| Formula | System | Theory | Remark | Segregation energy from the same sort of site in bulk CoSi2 (negative if bound) (most stable site) [eV] |
|---|---|---|---|---|
| S substituting for Si at the Σ3 (112)[1-10] symmetric tilt grain boundary in fluorite CoSi2 | areal solute density 0.96 atoms/nm² | RPBE | not checked against measurements | -0.26 |